Within hybrid DFT (HSE06), KScSeTe [R3m] is found to have an atomic volume of 29.2 Å³/atom.